Relaxed structures from a DFT study of interstitial H near the interface of SiO2 on Si(110)

They can include metastable forms and reference structures, such as a clean host or a free molecule. Learned potentials proposed many of the starting structures, and made any amorphous part.

A periodic cell (H7O73Si152, charge -1), relaxed in r2SCAN:
232
Lattice="10.8886 0 0 0 11.5491 0 -0.1241 0.8352 31.0585" pbc="T T T"
Si 1.521 4.091 0.525
Si 1.523 0.315 0.607
Si 7.936 2.148 0.635
Si 7.965 6.08 0.634
Si 1.446 7.896 0.64
Si 2.866 6.034 0.692
Si 2.737 9.863 0.694
Si 6.63 0.203 0.84
Si 2.917 2.204 0.77
Si 6.686 4.126 0.849
Si 6.689 8.032 0.841
Si 8.077 9.925 0.793
Si 9.512 2.189 2.438
Si 0.033 4.108 2.43
Si 9.527 6.036 2.445
Si 0.025 0.288 2.486
Si 0.008 7.953 2.534
Si 9.547 9.899 2.613
Si 4.073 6.039 2.708
Si 3.998 9.878 2.689
Si 5.35 0.245 2.769
Si 4.06 2.206 2.793
Si 5.409 4.118 2.782
Si 5.392 7.991 2.769
Si 1.3 0.274 4.503
Si 8.191 2.188 4.452
Si 1.292 4.121 4.471
Si 8.198 6.038 4.454
Si 1.302 7.958 4.523
Si 6.824 0.263 4.578
Si 2.642 2.2 4.619
Si 6.843 4.116 4.597
Si 2.66 6.038 4.565
Si 6.835 7.965 4.595
Si 2.643 9.889 4.577
Si 8.19 9.893 4.553
Si 9.505 2.189 6.419
Si 10.856 4.12 6.424
Si 9.502 6.044 6.427
Si -0.026 0.268 6.454
Si 5.431 0.268 6.48
Si 4.063 2.196 6.494
Si 5.44 4.116 6.49
Si 4.064 6.036 6.465
Si -0.026 7.962 6.468
Si 5.433 7.963 6.491
Si 4.061 9.89 6.469
Si 9.512 9.89 6.49
Si 1.35 0.266 8.378
Si 6.779 0.266 8.405
Si 2.708 2.194 8.41
Si 8.142 2.191 8.354
Si 1.342 4.117 8.355
Si 6.782 4.116 8.414
Si 2.712 6.039 8.391
Si 8.139 6.045 8.36
Si 1.35 7.963 8.389
Si 6.775 7.966 8.423
Si 2.713 9.889 8.405
Si 8.14 9.89 8.403
Si 4.06 2.191 10.335
Si 9.509 2.188 10.277
Si -0.022 4.12 10.28
Si 5.424 4.117 10.337
Si 4.065 6.042 10.321
Si 9.506 6.046 10.281
Si -0.01 7.965 10.32
Si 4.061 9.888 10.344
Si 9.514 9.886 10.315
Si -0.016 11.812 10.305
Si 5.422 11.814 10.327
Si 5.427 7.968 10.356
Si 2.685 2.19 12.243
Si 8.147 2.187 12.202
Si 1.336 4.125 12.21
Si 2.706 6.045 12.239
Si 8.152 6.047 12.212
Si 8.165 9.887 12.244
Si 1.334 11.806 12.244
Si 6.793 11.802 12.237
Si 6.792 4.118 12.25
Si 1.34 7.968 12.265
Si 6.789 7.976 12.286
Si 2.705 9.89 12.276
Si 4.074 2.174 14.139
Si 9.528 2.186 14.102
Si -0.019 4.117 14.132
Si 4.087 6.06 14.149
Si 9.504 6.052 14.132
Si 5.418 4.104 14.17
Si -0.012 7.966 14.206
Si 5.424 7.985 14.226
Si 4.041 9.893 14.231
Si 9.505 9.88 14.183
Si -0.017 11.807 14.177
Si 5.424 11.812 14.152
Si 8.221 2.192 16.032
Si 1.462 4.097 15.966
Si 8.079 6.045 16
Si 2.72 6.057 16.046
Si 2.776 2.155 16.082
Si 6.79 4.087 16.079
Si 8.086 9.893 16.069
Si 1.326 11.84 16.123
Si 6.8 11.847 16.053
Si 1.299 7.958 16.181
Si 6.707 7.978 16.216
Si 2.672 9.889 16.185
Si 9.507 5.93 17.822
Si 9.638 2.311 17.94
Si 0.173 4.176 17.866
Si 4.13 2.171 18.026
Si 5.46 4.105 18.044
Si 4.027 5.978 17.992
Si 10.687 7.948 18.041
Si 9.421 9.945 17.979
Si 5.479 11.794 17.993
Si -0.042 11.801 18.068
Si 5.277 7.935 18.19
Si 4.008 9.983 18.16
O 8.575 2.753 19.123
O 8.579 5.507 19.125
H 3.225 2.161 19.213
O 1.006 4.307 19.294
O 3.074 5.937 19.328
O 6.451 11.699 19.314
O 6.372 4.126 19.425
O 8.534 10.072 19.365
O 0.866 11.575 19.416
O 3.181 10.354 19.539
O 6.051 7.671 19.63
Si 7.963 4.131 19.731
Si 1.894 5.302 20.229
Si 0.31 7.92 20.336
Si 7.435 10.841 20.271
Si 1.814 10.664 20.381
O 1.188 9.218 20.718
O 1.002 6.52 20.799
H 9.885 8.011 20.992
O 6.649 9.71 21.107
Si 6.063 8.199 21.166
O 8.353 4.109 21.268
O 8.09 11.901 21.29
O 2.498 4.475 21.455
O 2 11.473 21.738
O 4.582 8.278 21.814
O 6.932 7.198 22.111
O 4.953 3.989 22.348
H 10.203 10.604 22.296
O 3.124 2.082 22.401
Si 3.364 3.667 22.534
O 6.595 2.011 22.745
Si 8.758 4.609 22.739
Si 7.714 0.851 22.789
O 9.161 6.182 22.79
H 10.527 10.4 22.942
Si 2.113 0.948 22.996
O 10.015 3.768 23.272
Si 8.062 7.271 23.298
O 0.73 1.709 23.402
Si 6.09 3.409 23.364
Si 4.384 8.402 23.434
O 9.024 1.364 23.542
O 8.359 8.856 23.464
O 7.384 4.359 23.579
O 7.054 11.189 23.587
O 3.147 9.296 23.836
Si 10.248 2.311 23.965
O 4.141 6.887 24.005
O 5.782 8.982 24.047
O 2.948 4.063 24.057
Si 7.208 9.73 24.221
O 2.707 11.765 24.287
O 5.36 3.266 24.812
O 7.788 6.814 24.847
O 0.695 10.005 24.799
Si 2.212 10.257 24.834
Si 3.921 3.81 25.338
Si 3.616 6.703 25.529
O 10.156 2.538 25.579
O 2.011 6.906 25.618
O 7.554 9.936 25.787
O 10.262 7.111 25.906
O 9.022 4.855 26.133
O 4.045 5.238 26.089
Si 8.791 6.457 26.072
O 3.295 2.696 26.311
O 2.904 10.077 26.345
H 6.54 12.23 26.301
O 4.355 7.835 26.399
Si 9.474 3.429 26.741
Si 0.798 7.062 26.66
Si 6.732 10.878 26.828
Si 4.036 9.261 27.104
O 5.341 10.182 27.165
O 8.152 2.765 27.426
O 8.119 7.027 27.43
O 1.39 1.325 27.575
Si 2.663 2.297 27.723
O 0.873 5.791 27.666
O 1.017 8.307 27.656
O 10.484 3.6 28.002
O 7.508 10.951 28.249
O 9.894 12.053 28.367
O 2.188 3.649 28.494
O 9.694 9.442 28.508
O 3.74 1.496 28.64
Si 0.806 4.492 28.583
O 7.407 4.931 28.741
O 3.785 8.817 28.665
Si 0.574 12.126 28.739
Si 7.477 3.332 28.781
Si 7.417 6.533 28.783
Si 0.376 9.185 28.816
O 5.95 2.829 28.878
O 5.902 7.1 28.887
O 1.134 10.617 28.931
Si 8.958 10.833 28.883
Si 4.743 7.955 29.635
Si 4.811 2.056 29.702
O 8.321 2.888 30.111
O 0.569 4.875 30.148
O 8.297 6.98 30.09
O 0.709 1.337 30.175
O 0.496 8.503 30.289
O 3.794 6.938 30.478
O 8.876 10.9 30.501
O 5.516 0.884 30.569
O 5.503 8.974 30.643
H 3.565 10.703 30.621
O 4.024 3.041 30.722
H 5.6 5.014 30.781

A periodic cell (H7O73Si152, net moment 1 μB), relaxed in r2SCAN:
232
Lattice="10.8886 0 0 0 11.5491 0 -0.1241 0.8352 31.0585" pbc="T T T"
Si 1.527 4.091 0.531
Si 1.505 0.314 0.609
Si 7.931 2.157 0.621
Si 7.964 6.08 0.635
Si 2.87 6.043 0.678
Si 1.441 7.896 0.672
Si 2.728 9.866 0.704
Si 6.633 0.207 0.832
Si 2.913 2.197 0.764
Si 6.676 4.131 0.844
Si 8.075 9.925 0.805
Si 6.693 8.034 0.856
Si 9.506 2.2 2.429
Si 0.033 4.115 2.431
Si 9.523 6.04 2.447
Si 0.017 0.299 2.49
Si -0.002 7.958 2.551
Si 9.546 9.909 2.619
Si 4.073 6.041 2.697
Si 3.996 9.884 2.693
Si 5.351 0.249 2.762
Si 4.056 2.207 2.787
Si 5.404 4.119 2.779
Si 5.386 7.994 2.773
Si 8.187 2.198 4.446
Si 1.296 0.284 4.506
Si 1.289 4.129 4.472
Si 8.19 6.044 4.455
Si 1.3 7.966 4.531
Si 6.819 0.273 4.576
Si 2.639 2.208 4.616
Si 6.838 4.123 4.596
Si 2.656 6.046 4.556
Si 6.83 7.973 4.598
Si 2.638 9.9 4.581
Si 8.183 9.902 4.555
Si 9.499 2.2 6.416
Si 10.85 4.13 6.423
Si 9.497 6.055 6.427
Si 5.424 0.281 6.479
Si 10.857 0.279 6.456
Si 4.057 2.208 6.494
Si 5.433 4.128 6.488
Si 4.058 6.048 6.459
Si 5.425 7.975 6.491
Si 10.856 7.973 6.472
Si 4.055 9.903 6.474
Si 9.507 9.902 6.49
Si 8.134 2.205 8.349
Si 1.343 0.28 8.382
Si 6.771 0.28 8.404
Si 2.7 2.208 8.41
Si 1.335 4.131 8.354
Si 6.776 4.13 8.411
Si 2.703 6.053 8.385
Si 8.131 6.059 8.359
Si 1.343 7.978 8.391
Si 6.769 7.981 8.422
Si 2.705 9.904 8.411
Si 8.131 9.904 8.401
Si -0.024 0.28 10.309
Si 5.413 0.281 10.328
Si 4.053 2.207 10.335
Si 9.5 2.204 10.271
Si -0.032 4.136 10.278
Si 5.414 4.134 10.332
Si 4.057 6.06 10.314
Si 9.497 6.063 10.281
Si -0.021 7.984 10.319
Si 9.504 9.905 10.314
Si 5.417 7.985 10.353
Si 4.053 9.906 10.352
Si 2.676 2.206 12.243
Si 8.134 2.205 12.194
Si 1.329 4.141 12.206
Si 6.78 4.137 12.246
Si 2.691 6.067 12.227
Si 8.139 6.067 12.211
Si 8.154 9.909 12.242
Si 6.78 11.821 12.241
Si 1.33 7.989 12.261
Si 6.779 7.998 12.282
Si 2.695 9.91 12.289
Si 1.325 11.825 12.252
Si 4.055 2.192 14.146
Si 9.517 2.203 14.089
Si -0.028 4.133 14.126
Si 4.075 6.088 14.132
Si 9.505 6.069 14.123
Si 5.393 4.128 14.155
Si -0.021 7.991 14.201
Si 5.411 8.011 14.22
Si 9.499 9.906 14.178
Si -0.022 11.83 14.189
Si 5.407 11.829 14.158
Si 4.017 9.919 14.26
Si 8.17 2.211 15.989
Si 1.461 4.129 15.955
Si 8.083 6.048 15.988
Si 2.711 6.091 16.028
Si 2.756 2.175 16.095
Si 6.761 4.112 16.061
Si 8.087 9.911 16.064
Si 6.775 11.851 16.065
Si 1.299 7.992 16.17
Si 6.724 7.984 16.187
Si 2.651 9.935 16.234
Si 1.278 11.885 16.163
Si 9.496 5.964 17.823
Si 9.599 2.416 17.851
Si 0.187 4.228 17.856
Si 4.117 2.185 18.034
Si 5.439 4.123 18.025
Si 4.018 5.994 17.966
Si 10.69 7.97 18.024
Si 9.398 9.948 17.99
Si 5.463 11.805 18.017
Si 5.316 7.92 18.146
Si 4.046 9.951 18.191
Si -0.072 11.804 18.206
O 8.544 2.839 19.047
O 8.579 5.573 19.146
H 3.224 2.196 19.231
O 1.184 11.478 19.229
H 9.909 0.858 19.332
O 1.007 4.321 19.297
O 3.076 5.964 19.317
O 6.439 11.725 19.346
O 6.345 4.194 19.413
O 8.459 10.004 19.352
O 6.098 7.645 19.591
Si 7.936 4.191 19.704
O 3.335 10.162 19.681
Si 1.904 5.321 20.216
Si 0.303 7.917 20.311
Si 7.405 10.816 20.267
Si 1.916 10.591 20.363
O 1.013 6.534 20.804
O 1.139 9.232 20.757
H 9.877 7.988 20.976
Si 6.095 8.158 21.119
O 6.604 9.695 21.116
O 8.31 4.113 21.25
O 8.093 11.838 21.314
O 2.517 4.497 21.45
O 1.984 11.447 21.723
O 4.616 8.156 21.793
O 6.991 7.185 22.08
O 3.114 2.087 22.373
O 4.968 3.965 22.355
Si 3.373 3.675 22.52
Si 8.749 4.583 22.714
Si 7.71 0.806 22.799
O 6.622 1.993 22.785
O 9.201 6.146 22.793
Si 2.103 0.958 22.937
O 9.988 3.698 23.225
Si 8.109 7.253 23.268
O 0.724 1.664 23.414
Si 6.1 3.397 23.381
Si 4.443 8.301 23.396
O 8.417 8.848 23.439
O 9.046 1.256 23.56
O 7.39 4.355 23.589
O 7.021 11.149 23.593
O 3.2 9.246 23.762
Si 10.228 2.271 23.957
O 4.127 6.83 24.016
O 5.818 8.9 24.028
O 2.951 4.044 24.05
Si 7.227 9.686 24.199
O 2.699 11.75 24.244
H 0.357 9.201 24.63
O 0.785 10.059 24.604
Si 2.385 10.24 24.749
O 5.358 3.262 24.826
O 7.834 6.828 24.83
Si 3.907 3.78 25.343
Si 3.615 6.674 25.548
O 10.139 2.523 25.565
O 2.011 6.941 25.638
O 7.595 9.883 25.762
O 10.295 7.156 25.909
O 9.091 4.873 26.122
O 4.005 5.208 26.113
Si 8.818 6.467 26.07
O 3.267 2.656 26.295
O 2.858 9.996 26.285
H 6.711 12.235 26.274
O 4.375 7.826 26.377
Si 9.474 3.424 26.735
Si 0.811 7.019 26.715
Si 6.779 10.865 26.78
O 5.304 10.271 26.955
Si 4.072 9.262 27.063
O 8.132 2.79 27.398
O 8.139 7.029 27.422
O 1.374 1.285 27.571
Si 2.653 2.256 27.722
O 0.874 5.733 27.663
O 1.024 8.282 27.687
O 10.482 3.558 28
O 7.48 10.842 28.238
O 9.865 12.007 28.346
O 2.183 3.608 28.492
O 9.693 9.404 28.499
O 3.741 1.462 28.623
Si 0.8 4.44 28.604
O 3.857 8.892 28.627
O 7.373 4.944 28.702
Si 0.543 12.105 28.747
O 5.929 2.825 28.844
Si 7.451 3.345 28.763
Si 7.416 6.543 28.777
O 5.909 7.137 28.859
Si 0.367 9.162 28.854
O 1.117 10.598 28.921
Si 8.936 10.785 28.885
Si 4.76 7.988 29.63
Si 4.807 2.041 29.69
O 8.302 2.905 30.085
O 8.296 6.975 30.083
O 0.675 1.321 30.172
O 0.565 4.852 30.151
O 0.481 8.492 30.318
O 3.763 6.988 30.429
O 5.531 0.879 30.548
O 8.86 10.87 30.493
O 5.515 8.99 30.645
H 3.546 10.701 30.621
O 4.011 3.023 30.701
H 5.591 5.028 30.772

A periodic cell (H7O73Si152, net moment 1 μB), relaxed in r2SCAN:
232
Lattice="10.8886 0 0 0 11.5491 0 -0.1241 0.8352 31.0585" pbc="T T T"
Si 1.521 4.099 0.531
Si 1.507 0.319 0.612
Si 7.928 2.156 0.63
Si 7.962 6.082 0.639
Si 2.865 6.046 0.687
Si 1.44 7.901 0.663
Si 2.728 9.87 0.702
Si 6.628 0.208 0.835
Si 2.908 2.205 0.768
Si 6.676 4.132 0.848
Si 8.073 9.928 0.807
Si 6.691 8.036 0.858
Si 9.505 2.199 2.434
Si 0.03 4.115 2.432
Si 9.522 6.041 2.448
Si 0.016 0.297 2.491
Si -0.003 7.959 2.544
Si 9.544 9.909 2.621
Si 4.072 6.042 2.702
Si 3.995 9.884 2.692
Si 5.347 0.25 2.765
Si 4.054 2.209 2.789
Si 5.403 4.12 2.782
Si 5.385 7.995 2.775
Si 8.186 2.195 4.45
Si 1.296 0.281 4.505
Si 1.289 4.127 4.472
Si 8.191 6.043 4.455
Si 1.299 7.964 4.527
Si 6.819 0.27 4.577
Si 2.638 2.206 4.617
Si 6.838 4.121 4.597
Si 2.655 6.044 4.559
Si 6.83 7.971 4.599
Si 2.638 9.897 4.579
Si 8.183 9.9 4.556
Si 9.5 2.195 6.418
Si 10.851 4.126 6.423
Si 9.498 6.05 6.426
Si 5.425 0.276 6.478
Si 10.857 0.275 6.453
Si 4.059 2.203 6.493
Si 5.434 4.123 6.488
Si 4.059 6.043 6.46
Si 5.426 7.969 6.491
Si 10.857 7.968 6.469
Si 4.057 9.898 6.469
Si 9.508 9.897 6.49
Si 1.345 0.273 8.376
Si 6.774 0.273 8.403
Si 2.702 2.201 8.407
Si 8.136 2.198 8.352
Si 1.337 4.124 8.353
Si 6.778 4.123 8.41
Si 2.706 6.045 8.386
Si 8.133 6.051 8.358
Si 1.346 7.97 8.387
Si 6.771 7.973 8.421
Si 2.707 9.896 8.404
Si 8.133 9.896 8.401
Si 4.055 2.199 10.331
Si 9.504 2.196 10.274
Si -0.028 4.127 10.277
Si 5.418 4.124 10.331
Si 4.059 6.049 10.316
Si 9.502 6.053 10.278
Si -0.016 7.972 10.316
Si 4.057 9.896 10.341
Si 9.509 9.894 10.311
Si -0.022 11.82 10.301
Si 5.416 11.821 10.325
Si 5.42 7.975 10.351
Si 2.679 2.198 12.238
Si 8.142 2.194 12.199
Si 1.33 4.131 12.207
Si 6.788 4.125 12.243
Si 2.698 6.052 12.232
Si 8.146 6.054 12.207
Si 8.158 9.895 12.238
Si 1.329 11.815 12.239
Si 6.788 11.81 12.234
Si 1.335 7.976 12.259
Si 6.785 7.983 12.278
Si 2.698 9.899 12.273
Si 4.069 2.182 14.132
Si 9.52 2.192 14.102
Si -0.027 4.123 14.13
Si 4.082 6.067 14.139
Si 9.5 6.059 14.127
Si 5.419 11.821 14.15
Si 5.412 4.112 14.158
Si -0.02 7.975 14.196
Si 5.417 7.993 14.213
Si 4.038 9.903 14.225
Si 9.498 9.89 14.176
Si -0.023 11.815 14.17
Si 8.209 2.199 16.033
Si 1.457 4.105 15.962
Si 2.716 6.064 16.036
Si 8.073 6.052 15.994
Si 2.77 2.164 16.075
Si 6.783 4.094 16.067
Si 8.078 9.905 16.061
Si 1.324 11.848 16.113
Si 6.783 11.854 16.061
Si 1.302 7.967 16.163
Si 6.705 7.987 16.197
Si 2.671 9.898 16.181
Si 9.501 5.938 17.816
Si 9.63 2.328 17.936
Si 0.171 4.189 17.862
Si 4.118 2.181 18.021
Si 5.453 4.111 18.025
Si 4.027 5.985 17.977
Si 10.681 7.962 18.013
Si 9.417 9.961 17.964
Si -0.05 11.82 18.048
Si 5.459 11.799 18.005
Si 5.284 7.938 18.165
Si 3.994 9.976 18.166
O 8.584 2.762 19.141
O 8.586 5.518 19.133
H 3.213 2.184 19.21
O 0.998 4.328 19.3
O 3.085 5.947 19.327
O 6.435 11.711 19.332
O 6.366 4.136 19.408
O 8.539 10.087 19.362
O 0.854 11.601 19.412
O 6.092 7.668 19.597
O 3.136 10.294 19.555
Si 7.953 4.143 19.719
Si 1.896 5.325 20.217
Si 0.28 7.918 20.298
Si 7.433 10.847 20.259
Si 1.771 10.659 20.362
O 1.019 6.553 20.796
O 1.075 9.257 20.769
H 9.845 7.959 20.95
Si 6.106 8.185 21.124
O 6.658 9.707 21.106
O 8.3 4.13 21.272
O 8.094 11.89 21.303
O 2.495 4.505 21.46
O 4.623 8.225 21.789
O 1.947 11.455 21.751
O 6.98 7.207 22.095
O 3.104 2.099 22.374
O 4.955 3.986 22.357
H 10.23 10.494 22.391
Si 3.361 3.691 22.525
Si 8.739 4.608 22.731
Si 7.703 0.839 22.794
O 6.612 2.019 22.78
O 9.191 6.169 22.805
Si 2.091 0.982 22.95
O 9.981 3.727 23.244
Si 8.099 7.273 23.286
O 0.708 1.682 23.425
Si 6.089 3.42 23.383
Si 4.442 8.342 23.397
O 8.413 8.87 23.45
O 9.036 1.284 23.566
O 7.377 4.378 23.601
O 7.022 11.171 23.576
O 3.205 9.293 23.763
Si 10.217 2.3 23.971
O 4.124 6.866 24.002
O 5.817 8.932 24.038
H 0.317 9.786 23.982
O 2.939 4.053 24.055
Si 7.225 9.717 24.206
O 2.674 11.766 24.254
O 5.348 3.269 24.825
O 7.812 6.848 24.84
O 0.807 9.903 24.801
Si 2.386 10.254 24.782
Si 3.902 3.799 25.346
Si 3.607 6.695 25.534
O 10.133 2.537 25.577
O 2.006 6.94 25.619
O 7.597 9.929 25.764
O 10.274 7.137 25.913
O 9.043 4.871 26.12
O 4.016 5.232 26.097
Si 8.799 6.471 26.077
H 6.673 0.708 26.293
O 3.265 2.679 26.302
O 2.877 10.044 26.31
O 4.36 7.847 26.37
Si 9.462 3.439 26.745
Si 0.802 7.048 26.689
Si 6.774 10.888 26.798
O 5.318 10.261 26.993
Si 4.071 9.272 27.081
O 8.134 2.785 27.415
O 8.12 7.036 27.428
O 1.37 1.308 27.573
Si 2.647 2.28 27.729
O 0.884 5.769 27.66
O 1.025 8.307 27.665
O 10.476 3.597 28
O 7.487 10.873 28.248
O 9.869 12.024 28.354
O 2.178 3.632 28.494
O 9.694 9.419 28.502
O 3.734 1.48 28.628
Si 0.8 4.477 28.598
O 3.845 8.883 28.639
O 7.379 4.944 28.714
Si 0.547 12.119 28.749
Si 7.452 3.345 28.775
Si 7.41 6.543 28.784
Si 0.372 9.175 28.839
O 5.928 2.831 28.855
O 5.898 7.128 28.867
O 1.122 10.612 28.918
Si 8.943 10.8 28.892
Si 4.754 7.983 29.638
Si 4.802 2.051 29.697
O 8.302 2.903 30.097
O 0.564 4.877 30.149
O 8.289 6.981 30.088
O 0.68 1.331 30.176
O 0.494 8.498 30.302
O 3.763 6.983 30.442
O 8.866 10.88 30.501
O 5.522 0.885 30.554
O 5.513 8.989 30.648
H 3.547 10.706 30.62
O 4.008 3.034 30.707
H 5.591 5.027 30.777

A periodic cell (H7O73Si152, charge +1), relaxed in r2SCAN:
232
Lattice="10.8886 0 0 0 11.5491 0 -0.1241 0.8352 31.0585" pbc="T T T"
Si 1.529 4.099 0.538
Si 1.505 0.316 0.61
Si 7.929 2.158 0.627
Si 7.964 6.081 0.643
Si 2.871 6.047 0.682
Si 1.441 7.898 0.672
Si 2.728 9.868 0.7
Si 6.633 0.208 0.833
Si 2.909 2.2 0.767
Si 6.676 4.132 0.847
Si 8.075 9.926 0.808
Si 6.694 8.035 0.861
Si 9.508 2.199 2.43
Si 0.033 4.114 2.433
Si 9.525 6.039 2.45
Si 0.017 0.297 2.49
Si -0.001 7.957 2.55
Si 9.548 9.907 2.621
Si 4.076 6.041 2.699
Si 3.996 9.883 2.689
Si 5.349 0.248 2.762
Si 4.056 2.205 2.788
Si 5.403 4.118 2.78
Si 5.386 7.994 2.776
Si 8.187 2.193 4.445
Si 1.297 0.28 4.503
Si 1.291 4.125 4.472
Si 8.191 6.04 4.454
Si 1.302 7.962 4.529
Si 6.821 0.269 4.573
Si 2.639 2.204 4.615
Si 6.839 4.119 4.594
Si 2.656 6.042 4.555
Si 6.833 7.969 4.597
Si 2.638 9.896 4.575
Si 8.184 9.898 4.554
Si 9.502 2.193 6.412
Si 10.851 4.124 6.421
Si 9.499 6.048 6.424
Si 5.426 0.274 6.473
Si 10.856 0.273 6.451
Si 4.06 2.201 6.489
Si 5.434 4.12 6.484
Si 4.061 6.04 6.455
Si 5.427 7.968 6.487
Si 10.856 7.966 6.468
Si 4.059 9.896 6.463
Si 9.509 9.895 6.488
Si 8.136 2.196 8.345
Si 1.339 4.121 8.349
Si 1.347 0.271 8.373
Si 6.775 0.271 8.398
Si 2.702 2.198 8.403
Si 6.778 4.12 8.405
Si 2.706 6.043 8.38
Si 8.132 6.048 8.354
Si 1.348 7.967 8.383
Si 6.772 7.97 8.416
Si 2.707 9.894 8.395
Si 8.132 9.895 8.397
Si 4.055 2.196 10.327
Si 9.505 2.194 10.264
Si -0.028 4.124 10.272
Si 5.417 4.12 10.326
Si 4.06 6.046 10.309
Si 9.502 6.05 10.272
Si -0.018 7.969 10.309
Si 5.419 7.972 10.345
Si 4.058 9.893 10.33
Si 9.51 9.891 10.306
Si -0.024 11.817 10.297
Si 5.415 11.819 10.319
Si 2.677 2.196 12.234
Si 8.143 2.191 12.188
Si 1.328 4.13 12.203
Si 6.788 4.122 12.236
Si 2.695 6.05 12.223
Si 8.146 6.05 12.201
Si 8.158 9.893 12.233
Si 1.33 11.812 12.234
Si 6.79 11.808 12.227
Si 1.332 7.972 12.25
Si 6.788 7.98 12.271
Si 2.694 9.894 12.256
Si 4.07 2.18 14.125
Si 9.519 2.192 14.092
Si -0.029 4.123 14.128
Si 5.408 4.112 14.148
Si 4.081 6.066 14.126
Si 9.493 6.056 14.125
Si 5.418 11.817 14.14
Si -0.023 7.968 14.189
Si 5.419 7.989 14.204
Si 4.042 9.898 14.198
Si 9.497 9.883 14.174
Si -0.029 11.81 14.166
Si 8.177 2.203 16.001
Si 1.458 4.105 15.96
Si 2.725 6.058 16.03
Si 8.065 6.052 15.993
Si 2.785 2.175 16.078
Si 6.763 4.103 16.066
Si 8.07 9.899 16.056
Si 1.363 11.842 16.092
Si 6.77 11.845 16.062
Si 1.305 7.954 16.151
Si 6.69 7.985 16.201
Si 2.683 9.876 16.153
Si 9.487 5.937 17.816
Si 9.593 2.372 17.889
Si 0.175 4.202 17.859
Si 10.747 11.836 17.902
Si 4.122 2.179 18.031
Si 5.452 4.111 18.037
Si 4.015 5.977 17.982
Si 10.695 7.947 18.01
Si 9.404 9.925 17.968
Si 5.459 11.794 18.015
Si 3.989 9.969 18.132
Si 5.275 7.927 18.177
O 8.592 2.759 19.141
O 8.592 5.514 19.144
H 3.209 2.177 19.218
O 0.971 4.305 19.321
O 3.051 5.939 19.316
O 6.442 11.694 19.334
O 6.371 4.13 19.416
O 8.571 10.101 19.381
O 3.022 10.326 19.47
O 0.75 11.705 19.528
O 6.09 7.668 19.603
Si 7.956 4.14 19.731
H 0.492 0.885 20.113
Si 1.882 5.311 20.225
Si 0.242 7.886 20.301
Si 7.443 10.844 20.272
Si 1.786 10.601 20.439
O 1.009 6.545 20.808
O 1.008 9.259 20.779
H 9.807 7.928 20.941
Si 6.107 8.181 21.133
O 6.67 9.699 21.108
O 8.314 4.112 21.279
O 8.11 11.892 21.306
O 2.494 4.492 21.46
O 1.922 11.496 21.746
O 4.617 8.237 21.785
O 6.97 7.197 22.104
O 3.108 2.095 22.374
O 4.959 3.983 22.358
Si 3.368 3.691 22.533
Si 8.741 4.606 22.74
Si 7.711 0.839 22.802
O 6.619 2.02 22.783
O 9.189 6.169 22.797
Si 2.1 1 22.993
O 9.985 3.729 23.255
Si 8.098 7.27 23.29
O 0.714 1.701 23.425
Si 6.091 3.418 23.39
Si 4.439 8.341 23.4
O 8.41 8.866 23.445
O 9.048 1.284 23.561
O 7.377 4.38 23.604
O 7.024 11.168 23.569
O 3.192 9.287 23.753
Si 10.216 2.303 23.989
O 4.116 6.865 23.998
O 5.814 8.934 24.03
O 2.938 4.047 24.058
Si 7.227 9.715 24.204
O 2.699 11.767 24.265
O 0.779 10.094 24.597
O 5.344 3.268 24.827
O 7.83 6.845 24.847
H 0.314 9.272 24.768
Si 2.377 10.253 24.773
Si 3.899 3.795 25.355
Si 3.614 6.698 25.538
O 10.137 2.534 25.59
O 2.011 6.963 25.633
O 7.595 9.924 25.76
O 10.296 7.166 25.91
O 9.089 4.884 26.126
O 4.008 5.232 26.098
Si 8.82 6.479 26.085
H 6.701 0.714 26.289
O 3.257 2.674 26.304
O 2.85 9.999 26.298
O 4.383 7.847 26.36
Si 0.813 7.026 26.717
Si 9.468 3.441 26.759
Si 6.773 10.892 26.791
O 5.298 10.291 26.947
Si 4.077 9.272 27.071
O 8.126 2.799 27.405
O 8.145 7.041 27.435
O 1.369 1.294 27.573
Si 2.647 2.264 27.735
O 0.884 5.734 27.653
O 1.02 8.29 27.687
O 10.475 3.576 28.018
O 7.475 10.854 28.244
O 9.861 12.015 28.347
O 2.18 3.615 28.504
O 9.689 9.412 28.496
O 3.74 1.466 28.625
Si 0.802 4.454 28.614
O 3.862 8.892 28.628
O 7.375 4.95 28.703
O 5.921 2.834 28.846
Si 7.444 3.352 28.772
Si 7.418 6.549 28.787
Si 0.538 12.112 28.75
O 5.909 7.141 28.86
Si 0.362 9.168 28.857
O 1.115 10.604 28.918
Si 8.934 10.792 28.89
Si 4.763 7.988 29.636
Si 4.804 2.045 29.695
O 8.296 2.908 30.09
O 8.297 6.979 30.091
O 0.672 1.326 30.175
O 0.568 4.876 30.156
O 0.479 8.496 30.318
O 3.763 6.99 30.431
O 5.533 0.882 30.548
O 8.862 10.873 30.497
O 5.517 8.992 30.65
H 3.546 10.703 30.617
O 4.007 3.026 30.705
H 5.591 5.029 30.774
